{"formula": "chalcopyrite CuInTe2", "case": "(110) slab, 6.5 Å film", "xc": "PBE", "E_vac − E_VBM [eV]": 4.7}
{"formula": "AsIn3Sb2", "sg": "I-4m2, tetragonal", "case": "(100) slab, 6.8 Å film", "xc": "r2SCAN", "E_vac − E_VBM [eV]": 4.8}
{"formula": "HSi3", "case": "ultrathin sheet, with Cl for the outermost H", "xc": "r2SCAN", "E_vac − E_VBM [eV]": 5.9}
{"formula": "alpha-cristobalite O2Si", "sg": "P41212, tetragonal", "case": "(100) slab, 7.6 Å film", "lab value": "O2Si (amorphous): ionisation energy = 9.4 eV", "xc": "PBE", "E_vac − E_VBM [eV]": 8.0}
{"formula": "B1 IK", "case": "(001) slab, 14.0 Å film", "lab value": "IK (Fm-3m): ionisation energy = 7.19 eV (photoelectric threshold)", "xc": "SCAN", "E_vac − E_VBM [eV]": 6.0}
{"formula": "CoIrCl6", "sg": "C2", "case": "sheet, 1 layer", "xc": "rev-vdW-DF2", "E_vac − E_VBM [eV]": 6.5}
{"formula": "KF", "sg": "Fm-3m", "case": "(001) surface, 21.2 Å film", "lab value": "KF (Fm-3m): ionisation energy = 10.44 eV (photoelectric threshold)", "xc": "PBE+D3", "E_vac − E_VBM [eV]": 6.0}
{"formula": "AlIn5N6", "sg": "P31m", "case": "(10-10) surface, 10.5 Å film", "xc": "HSE06@PBE", "E_vac − E_VBM [eV]": 6.0}
{"formula": "tetragonal BaO2", "sg": "I4/mmm, tetragonal", "case": "(110) slab, 13.3 Å film", "xc": "PBEsol", "E_vac − E_VBM [eV]": 3.2}
{"formula": "wurtzite InN", "sg": "P63mc", "case": "(10-10) surface, 9.3 Å film", "xc": "rev-vdW-DF2", "E_vac − E_VBM [eV]": 5.4}
{"formula": "ordered Hg0.5Zn0.5Se0.5Te0.5", "sg": "R3m, rhombohedral", "case": "(11-20) slab, 4.3 Å film", "xc": "PBEsol", "E_vac − E_VBM [eV]": 5.4}
{"formula": "gray tin (Sn)", "case": "(001) slab, 9.8 Å film, hydrogen-capped", "xc": "PBEsol+D3", "E_vac − E_VBM [eV]": 4.8}
{"formula": "C2Mg", "sg": "I4/mmm, tetragonal", "case": "(001) slab, 14.1 Å film", "xc": "PBE", "E_vac − E_VBM [eV]": 6.8}
{"formula": "GeSi2", "sg": "C2/c, monoclinic", "case": "(001) slab, 6.5 Å film, hydrogen-capped", "xc": "BLYP", "E_vac − E_VBM [eV]": 4.5}
{"formula": "PtS4Sn", "sg": "P2/m, monoclinic", "case": "ultrathin sheet, 2 layers", "xc": "HSE06@PBE", "E_vac − E_VBM [eV]": 6.7}
{"formula": "half-Heusler NiSiTi", "case": "(110) slab, 7.8 Å film", "xc": "PBEsol", "E_vac − E_VBM [eV]": 4.1}